Calculated properties

Hf4VC5 (space group R-3m, rhombohedral), neutral antisite vanadium on the hafnium sublattice (site 2 of 2), 30-atom cell, chemical potentials of the pure elements | MS-PBEl (remark: doubtful: it includes the strain energy of another functional's geometry) | formation energy 1.71 eV
FeAl (space group Pm-3m), Ir substituting for Al, 1 in 16 | mBEEF (remark: doubtful: it includes the strain energy of another functional's geometry) | substitution energy 0.36 eV
rhenium trioxide (space group P6/mmm, hexagonal), (10-10) slab, 12.3 Å slab | DFT-PBEsol | surface energy 1.06 J/m2
TiMo3Se7Te (space group P1, triclinic), neutral antisite molybdenum on the selenium sublattice (MoSe) (site 2 of 7), 24-atom supercell | hybrid DFT (HSE06) (remark: doubtful: the average over energy may be far from the value at the Fermi level itself, and can even change the other way) | density of states within about 0.4 eV of the Fermi level 0.151 states/eV per atom
Mg2Pt3Pd8 (space group P-1), (010) surface, 17.7 Å film | rev-vdW-DF2 | work function 4.51 eV
Ge7Sb (space group R3m, rhombohedral) | hybrid DFT (HSE06) (remark: doubtful: the k-mesh, or the interpolation on it, may be too coarse) | density of states within about 0.4 eV of the Fermi level 0.300 states/eV per atom
Ti2Ag (space group I4/mmm), Hf substituting for Ag, 1 in 9 | hybrid DFT (HSE06) | substitution energy 1.13 eV
La2Ni4AsPN2 (space group Amm2, orthorhombic) | DFT (r2SCAN) | density of states within about 0.4 eV of the Fermi level 0.633 states/eV per atom | energy of mixing from LaNi2AsN and LaNi2PN in the Cmcm structure -0.588 meV/atom
Sb4S2SeTe3 (space group Cm, monoclinic), sheet, 1-layer | rVV10 | cleavage energy 0.45 J/m2
MgAg2SiS4 (space group I-42m, tetragonal) | MACE-MPA-0+D3(BJ) (machine-learned potential) | volume 21.4 Å³/atom
Fe2AlB2 (space group P4/mbm), (101) surface, 8.8 Å film | DFT-PBEsol | mean distance to the nearest neighbour 1.969 Å | distance between the film's outermost nuclei 8.041 Å | shortest distance between two atoms 1.737 Å
Ti2Pt3Ni3 (space group Pmmm, orthorhombic), manganese incorporated on the titanium sublattice (MnTi), on 1 of 8 sublattice sites | PET-OMat-S (machine-learned potential) | substitution energy 1.34 eV
Na2LaSbTe4 (space group P2/m, monoclinic) | hybrid DFT (HSE06) | calculated widest gap near the Fermi level 1.343 eV | calculated gap between filled and empty levels 1.343 eV
Ba2LaTaO6 (space group C2/m, monoclinic) | hybrid DFT (HSE06) | calculated widest gap near the Fermi level 5.146 eV | calculated gap between filled and empty levels 5.146 eV
Rb2CdSnCl6 (space group R-3, rhombohedral), (10-10) slab, 4.4 Å slab | r2SCAN+rVV10 | calculated band gap 4.32 eV
ZnCoTe2O6 (space group P21/c, monoclinic) | rev-vdW-DF2 (remark: doubtful) | hole mass (harmonic mean over directions) 7.633 m_e
Ga3Al5P8 (space group Amm2), As substituting for P (site 5 of 6), 1 in 16 | DFT (r2SCAN) | lattice constant a 3.879 Å | lattice constant b 7.758 Å | lattice constant c 21.90 Å | mean distance from the doped site to its 4 nearest neighbours 2.428 Å | change in volume per atom 0.704 %
Sc5S6 (space group C2/m, monoclinic), molybdenum incorporated on the scandium sublattice (MoSc) (site 3 of 3), on 1 of 15 sublattice sites | PET-OMAD-S (machine-learned potential) | substitution energy 4.00 eV
In2Ga4Te3S3 (space group Cm, monoclinic) | r2SCAN+D3(BJ) | volume 27.0 Å³/atom
Ca2Mg3Y (space group P4/mmm, tetragonal) | DFT-PBEsol | lowest optical phonon at the zone centre (negative if imaginary) 90.22 cm⁻¹
BeZn4Se3Te2 (space group Imm2, orthorhombic), (1 0 0) slab, 8.1 Å slab | MS-PBEl | ionization energy 5.32 eV
Ta2NbW5 (space group I4/mmm, tetragonal), (1 0 0) slab, 4.5 Å slab | DFT (r2SCAN) | work function 4.67 eV
Ti4PtZn (space group P4/mmm, tetragonal), (1 0 1) slab, 8.9 Å slab | rMS-RPBEl (remark: doubtful: it includes the strain energy of another functional's geometry) | surface energy 2.11 J/m2
VW2 (space group I4/mmm, tetragonal), manganese incorporated on the vanadium sublattice (Mn(V)), on 1 of 9 sublattice sites | r2SCAN+rVV10 | density of states within about 0.4 eV of the Fermi level 0.423 states/eV per atom
ScIrSn (space group P-62m, hexagonal), (10-10) slab, 13.0 Å slab | hybrid DFT (HSE06) (remark: doubtful: it includes the strain energy of another functional's geometry) | surface energy 1.66 J/m2
Sr8Ir4CoPt3 (space group R3m) | DFT-PBEsol | density 6.867 g/cm³ | mean distance to the nearest neighbour 2.768 Å | lattice constant a 8.609 Å | lattice constant c 23.90 Å | mean distance from Pt to its 3 nearest neighbours 2.536 Å | mean distance from Co to its 3 nearest neighbours 2.341 Å
Pb2SnSTe2 (space group P3m1, trigonal), bromine incorporated on the tellurium sublattice (BrTe) (next to 6 Pb), on 1 of 8 sublattice sites | hybrid DFT (HSE06) (remark: doubtful: the cells may differ in a second way, such as a distortion that only some of them made, so their differences needn't come from the stated change) | calculated widest gap near the Fermi level 0.629 eV | calculated gap between filled and empty levels 0.000 eV
Ru2Ni3PtAl6 (space group P4/mmm), Ge substituting for Al (site 1 of 3), 8.33% Ge | hybrid DFT (HSE06) | density of states within about 0.4 eV of the Fermi level 0.240 states/eV per atom
ZrNiCuAl (space group F-43m, cubic), (1 1 0) slab, 6.5 Å slab | hybrid DFT (HSE06) | calculated band gap 0.00 eV
Mg5Pd (space group P4/mmm, tetragonal), neutral vacant palladium site (VPd), 24-atom supercell, Pd-rich conditions | DFT (r2SCAN) | formation energy 1.77 eV
Tl2MnCl2Br4 (space group I4/mmm, tetragonal), (1 0 1) slab, 5.7 Å slab | DFT (r2SCAN) | ionization energy 6.85 eV
Mo2GaC MAX phase, chromium incorporated on the gallium sublattice (CrGa), on 1 of 8 sublattice sites | DFT (r2SCAN) | lattice constant a 3.039 Å | lattice constant c 13.26 Å | mean distance from the doped site to its 12 nearest neighbours 2.929 Å | change in volume per atom -0.108 %